Relaxed structures from a DFT study of the reaction WCl4* → WCl3* + Cl* (further dissociation; following WCl5 → WCl4* + Cl*; the grafted W is bonded to four Al of the surface) on bare Al(111)

They can include metastable forms and reference structures, such as a clean host or a free molecule. Learned potentials proposed many of the starting structures, and made any amorphous part.

A slab (Al64Cl5W, net moment 1.2 μB), relaxed in r2SCAN+rVV10 with the first 32 atoms held:
70
Lattice="11.281 0 0 -5.6405 9.7696 0 0 0 22.5" pbc="T T F"
Al 0 1.628 6
Al 2.82 1.628 6
Al 5.641 1.628 6
Al 8.461 1.628 6
Al -1.41 4.071 6
Al 1.41 4.071 6
Al 4.23 4.071 6
Al 7.051 4.071 6
Al -2.82 6.513 6
Al 0 6.513 6
Al 2.82 6.513 6
Al 5.641 6.513 6
Al -4.23 8.956 6
Al -1.41 8.956 6
Al 1.41 8.956 6
Al 4.23 8.956 6
Al 1.41 0.814 8.303
Al 4.23 0.814 8.303
Al 7.051 0.814 8.303
Al 9.871 0.814 8.303
Al 0 3.257 8.303
Al 2.82 3.257 8.303
Al 5.64 3.257 8.303
Al 8.461 3.257 8.303
Al -1.41 5.699 8.303
Al 1.41 5.699 8.303
Al 4.23 5.699 8.303
Al 7.051 5.699 8.303
Al -2.82 8.141 8.303
Al 0 8.141 8.303
Al 2.82 8.141 8.303
Al 5.641 8.141 8.303
Al 4.265 7.347 10.542
Al 0.043 0 10.58
Al 5.635 0.023 10.613
Al 8.468 0 10.565
Al -1.411 2.445 10.552
Al 4.248 2.426 10.613
Al 7.026 2.428 10.572
Al 1.413 2.458 10.56
Al -2.819 4.883 10.552
Al 2.806 4.884 10.553
Al 5.644 4.891 10.565
Al -1.395 7.322 10.56
Al 1.402 7.315 10.552
Al -4.209 7.364 10.58
Al -2.829 9.765 10.605
Al 0.031 4.902 10.666
Al -0.058 1.67 12.833
Al -1.481 4.03 12.823
Al 4.227 4.125 12.836
Al -2.814 6.442 12.833
Al 2.916 6.568 12.764
Al 1.455 8.926 12.836
Al 8.41 1.6 12.854
Al 2.774 1.721 12.876
Al 7 4.041 12.854
Al 5.699 6.55 12.852
Al -1.353 8.869 12.875
Al 4.292 8.988 12.852
Al 1.404 4.089 13.009
Al 0.013 6.499 13.007
Al 5.555 1.578 13.221
Al -4.126 9.016 13.179
W 3.506 0.396 14.995
Cl 0.813 5.352 14.973
Cl 5.581 1.594 15.546
Cl -4.211 8.965 15.514
Cl 2.372 2.346 15.713
Cl -1.013 8.205 15.709

A slab (Al64Cl5W, net moment 1.2 μB), relaxed in r2SCAN+rVV10 with the first 32 atoms held:
70
Lattice="11.281 0 0 -5.6405 9.7696 0 0 0 22.5" pbc="T T F"
Al 0 1.628 6
Al 2.82 1.628 6
Al 5.641 1.628 6
Al 8.461 1.628 6
Al -1.41 4.071 6
Al 1.41 4.071 6
Al 4.23 4.071 6
Al 7.051 4.071 6
Al -2.82 6.513 6
Al 0 6.513 6
Al 2.82 6.513 6
Al 5.641 6.513 6
Al -4.23 8.956 6
Al -1.41 8.956 6
Al 1.41 8.956 6
Al 4.23 8.956 6
Al 1.41 0.814 8.303
Al 4.23 0.814 8.303
Al 7.051 0.814 8.303
Al 9.871 0.814 8.303
Al 0 3.257 8.303
Al 2.82 3.257 8.303
Al 5.64 3.257 8.303
Al 8.461 3.257 8.303
Al -1.41 5.699 8.303
Al 1.41 5.699 8.303
Al 4.23 5.699 8.303
Al 7.051 5.699 8.303
Al -2.82 8.141 8.303
Al 0 8.141 8.303
Al 2.82 8.141 8.303
Al 5.641 8.141 8.303
Al -0.014 4.891 10.549
Al 0.003 0.027 10.6
Al 8.449 0.008 10.552
Al -1.391 2.432 10.578
Al 1.389 2.426 10.599
Al 4.22 2.445 10.557
Al 7.048 2.447 10.566
Al 2.816 4.92 10.571
Al 5.641 4.885 10.563
Al 8.455 4.885 10.566
Al 1.418 7.323 10.592
Al 4.198 7.314 10.57
Al 7.043 7.336 10.557
Al -1.427 7.362 10.577
Al -2.816 9.768 10.597
Al -0.037 9.766 10.577
Al 5.692 1.658 12.829
Al 1.384 4.112 12.801
Al 4.241 4.104 12.842
Al -2.822 6.454 12.829
Al -0.046 6.541 12.836
Al 5.615 6.489 12.844
Al 1.364 8.981 12.84
Al 4.18 8.956 12.807
Al 8.49 1.629 12.857
Al 2.865 1.719 12.864
Al -1.395 4.047 12.857
Al 7.06 4.067 12.88
Al -4.286 8.876 12.861
Al 0.07 1.587 13.2
Al 2.797 6.528 13.222
Al -1.507 9.012 13.177
W 2.134 0.393 14.972
Cl 2.703 6.526 15.398
Cl 0.073 1.606 15.523
Cl -1.442 8.962 15.51
Cl 3.285 2.372 15.628
Cl -4.659 8.198 15.651

A slab (Al64Cl5W, net moment 1.2 μB), relaxed in r2SCAN+rVV10 with the first 32 atoms held:
70
Lattice="11.281 0 0 -5.6405 9.7696 0 0 0 22.5" pbc="T T F"
Al 0 1.628 6
Al 2.82 1.628 6
Al 5.64 1.628 6
Al 8.461 1.628 6
Al -1.41 4.071 6
Al 1.41 4.071 6
Al 4.23 4.071 6
Al 7.051 4.071 6
Al -2.82 6.513 6
Al 0 6.513 6
Al 2.82 6.513 6
Al 5.64 6.513 6
Al -4.23 8.956 6
Al -1.41 8.956 6
Al 1.41 8.956 6
Al 4.23 8.956 6
Al 1.41 0.814 8.303
Al 4.23 0.814 8.303
Al 7.051 0.814 8.303
Al 9.871 0.814 8.303
Al 0 3.257 8.303
Al 2.82 3.257 8.303
Al 5.64 3.257 8.303
Al 8.461 3.257 8.303
Al -1.41 5.699 8.303
Al 1.41 5.699 8.303
Al 4.23 5.699 8.303
Al 7.051 5.699 8.303
Al -2.82 8.141 8.303
Al 0 8.141 8.303
Al 2.82 8.141 8.303
Al 5.64 8.141 8.303
Al 8.473 0.009 10.549
Al 5.638 0.027 10.598
Al -1.407 2.448 10.567
Al 1.422 2.445 10.557
Al 4.252 2.426 10.6
Al 7.032 2.432 10.578
Al -2.815 4.885 10.567
Al 0 4.885 10.564
Al 2.825 4.919 10.569
Al 5.654 4.891 10.551
Al -1.402 7.335 10.557
Al 1.443 7.313 10.572
Al 4.222 7.322 10.592
Al -4.214 7.361 10.577
Al -5.603 9.767 10.576
Al -2.823 9.768 10.598
Al -0.049 1.658 12.83
Al 1.402 4.105 12.843
Al 4.256 4.114 12.806
Al -2.82 6.454 12.83
Al 0.022 6.489 12.845
Al 5.685 6.541 12.837
Al 1.457 8.958 12.801
Al 4.276 8.982 12.835
Al 8.433 1.626 12.858
Al 2.78 1.717 12.867
Al 7.038 4.044 12.858
Al -1.419 4.065 12.881
Al -1.354 8.877 12.861
Al 5.57 1.587 13.2
Al 2.846 6.526 13.219
Al -4.135 9.012 13.17
W 3.507 0.388 14.976
Cl 2.887 6.626 15.393
Cl 5.589 1.575 15.52
Cl -4.217 8.975 15.499
Cl 2.38 2.372 15.645
Cl -1.009 8.182 15.662

A slab (Al64Cl5W, net moment 1.2 μB), relaxed in r2SCAN+rVV10 with the first 32 atoms held:
70
Lattice="11.281 0 0 -5.6405 9.7696 0 0 0 22.5" pbc="T T F"
Al 0 1.628 6
Al 2.82 1.628 6
Al 5.641 1.628 6
Al 8.461 1.628 6
Al -1.41 4.071 6
Al 1.41 4.071 6
Al 4.23 4.071 6
Al 7.051 4.071 6
Al -2.82 6.513 6
Al 0 6.513 6
Al 2.82 6.513 6
Al 5.641 6.513 6
Al -4.23 8.956 6
Al -1.41 8.956 6
Al 1.41 8.956 6
Al 4.23 8.956 6
Al 1.41 0.814 8.303
Al 4.23 0.814 8.303
Al 7.051 0.814 8.303
Al 9.871 0.814 8.303
Al 0 3.257 8.303
Al 2.82 3.257 8.303
Al 5.64 3.257 8.303
Al 8.461 3.257 8.303
Al -1.41 5.699 8.303
Al 1.41 5.699 8.303
Al 4.23 5.699 8.303
Al 7.051 5.699 8.303
Al -2.82 8.141 8.303
Al 0 8.141 8.303
Al 2.82 8.141 8.303
Al 5.641 8.141 8.303
Al 1.419 2.445 10.548
Al 5.64 0.029 10.599
Al 8.476 0.005 10.561
Al 4.255 2.428 10.599
Al 7.034 2.433 10.566
Al -1.409 2.476 10.589
Al -2.792 4.871 10.586
Al -0.024 4.871 10.595
Al 2.822 4.894 10.552
Al 5.653 4.896 10.561
Al -1.403 7.334 10.55
Al 1.419 7.324 10.552
Al 4.25 7.338 10.565
Al -4.216 7.359 10.579
Al -5.606 9.766 10.578
Al -2.826 9.767 10.596
Al -0.038 1.647 12.808
Al 8.422 1.613 12.835
Al 7.02 4.043 12.836
Al 1.419 4.104 12.846
Al 4.246 4.119 12.825
Al -2.821 6.469 12.811
Al 0.032 6.503 12.848
Al 1.459 8.944 12.825
Al 2.786 1.717 12.86
Al 2.846 6.528 12.867
Al 5.67 6.548 12.861
Al -1.351 8.882 12.858
Al 4.275 8.963 12.861
Al 5.566 1.585 13.205
Al -1.419 4.07 13.23
Al -4.133 9.012 13.178
W 3.53 0.411 14.975
Cl -1.442 4.026 15.405
Cl 5.606 1.597 15.527
Cl -4.185 8.986 15.507
Cl 2.393 2.386 15.649
Cl -0.981 8.201 15.651

A slab (Al64Cl5W, net moment 1 μB), relaxed in r2SCAN+rVV10 with the first 32 atoms held:
70
Lattice="11.281 0 0 -5.6405 9.7696 0 0 0 22.5" pbc="T T F"
Al 0 1.628 6
Al 2.82 1.628 6
Al 5.641 1.628 6
Al 8.461 1.628 6
Al -1.41 4.071 6
Al 1.41 4.071 6
Al 4.23 4.071 6
Al 7.051 4.071 6
Al -2.82 6.513 6
Al 0 6.513 6
Al 2.82 6.513 6
Al 5.641 6.513 6
Al -4.23 8.956 6
Al -1.41 8.956 6
Al 1.41 8.956 6
Al 4.23 8.956 6
Al 1.41 0.814 8.303
Al 4.23 0.814 8.303
Al 7.051 0.814 8.303
Al 9.871 0.814 8.303
Al 0 3.257 8.303
Al 2.82 3.257 8.303
Al 5.64 3.257 8.303
Al 8.461 3.257 8.303
Al -1.41 5.699 8.303
Al 1.41 5.699 8.303
Al 4.23 5.699 8.303
Al 7.051 5.699 8.303
Al -2.82 8.141 8.303
Al 0 8.141 8.303
Al 2.82 8.141 8.303
Al 5.641 8.141 8.303
Al -0.016 0.031 10.577
Al 2.856 0.028 10.611
Al 8.474 0.007 10.56
Al 1.439 2.415 10.608
Al 4.2 2.43 10.589
Al 7.054 2.435 10.567
Al -1.407 2.486 10.622
Al -2.78 4.879 10.591
Al -0.008 4.871 10.553
Al 2.844 4.899 10.553
Al 5.657 4.904 10.574
Al -1.404 7.348 10.595
Al 1.43 7.331 10.552
Al 4.277 7.331 10.581
Al 7.045 7.307 10.562
Al 0 9.761 10.563
Al -4.298 9.065 12.74
Al 5.567 1.573 12.841
Al 7.065 4.01 12.815
Al 1.437 4.076 12.803
Al 4.27 4.082 12.828
Al 0.071 6.496 12.797
Al 1.384 8.932 12.848
Al 4.166 8.961 12.84
Al 8.416 1.593 12.868
Al -0.048 1.669 12.932
Al -2.745 6.426 12.898
Al 2.884 6.516 12.858
Al 5.745 6.553 13.119
Al -1.471 8.888 13.126
Al -1.393 4.057 13.259
W -3.528 7.984 14.822
Al 1.542 0.83 14.908
Cl -1.372 4.092 15.443
Cl 2.88 2.399 15.518
Cl 5.919 6.534 15.474
Cl -1.374 8.675 15.581
Cl -4.586 9.452 16.743

A slab (Al64Cl5W), relaxed in r2SCAN+rVV10 with the first 32 atoms held:
70
Lattice="11.281 0 0 -5.6405 9.7696 0 0 0 22.5" pbc="T T F"
Al 0 1.628 6
Al 2.82 1.628 6
Al 5.64 1.628 6
Al 8.461 1.628 6
Al -1.41 4.071 6
Al 1.41 4.071 6
Al 4.23 4.071 6
Al 7.051 4.071 6
Al -2.82 6.513 6
Al 0 6.513 6
Al 2.82 6.513 6
Al 5.64 6.513 6
Al -4.23 8.956 6
Al -1.41 8.956 6
Al 1.41 8.956 6
Al 4.23 8.956 6
Al 1.41 0.814 8.303
Al 4.23 0.814 8.303
Al 7.051 0.814 8.303
Al 9.871 0.814 8.303
Al 0 3.257 8.303
Al 2.82 3.257 8.303
Al 5.64 3.257 8.303
Al 8.461 3.257 8.303
Al -1.41 5.699 8.303
Al 1.41 5.699 8.303
Al 4.23 5.699 8.303
Al 7.051 5.699 8.303
Al -2.82 8.141 8.303
Al 0 8.141 8.303
Al 2.82 8.141 8.303
Al 5.64 8.141 8.303
Al 5.642 0 10.538
Al 1.42 2.49 10.481
Al 7.019 2.474 10.534
Al 5.605 4.853 10.521
Al 8.456 0.031 10.603
Al 9.854 2.434 10.614
Al -2.806 4.922 10.642
Al -0.028 4.853 10.6
Al 2.843 4.913 10.555
Al -1.448 7.344 10.613
Al 1.388 7.347 10.568
Al 7.055 7.282 10.576
Al 4.23 7.367 10.576
Al -2.83 9.745 10.614
Al 0.018 0.017 10.702
Al 4.218 2.415 10.677
Al 1.411 1.469 12.828
Al 5.563 6.262 12.788
Al 2.794 6.634 12.847
Al 1.373 9.003 12.831
Al 4.512 0.404 12.89
Al 8.133 1.768 12.852
Al 5.751 3.406 12.877
Al 1.623 4.194 12.854
Al -0.014 6.415 12.869
Al -4.243 8.495 12.974
Al 4.161 9.011 13.013
Al -0.832 3.142 13.307
Al 8.133 4.598 13.315
Al 3.508 2.626 14.072
Al -1.873 7.611 14.277
W 2.668 0.169 14.642
Al 0.01 0.431 14.832
Cl -2.914 5.735 15.325
Cl -0.828 2.373 15.675
Cl 3.138 2.188 16.227
Cl -1.283 8.693 16.162
Cl -4.63 9.268 16.579
